## TiNbAlN in P-6m2, neutral Ti vacancy, 32-atom cell
HSE06 hybrid DFT results
electronic DOS in a window of about ±0.4 eV centered on the Fermi energy: 0.348 states/eV per atom

## Y5As3 in P-31m, Si atom occupying an As lattice site (Si_As), 1 out of 18
r2SCAN meta-GGA results
electronic DOS in a window of about ±0.4 eV centered on the Fermi energy: 0.668 states/eV per atom

## Ti6C2NO3 in C2/m
GGA-PBEsol results
electronic DOS in a window of about ±0.4 eV centered on the Fermi energy: 0.400 states/eV per atom

## Hf2AlGe4 in P-4m2
HISS results
electronic DOS in a window of about ±0.4 eV centered on the Fermi energy: 0.222 states/eV per atom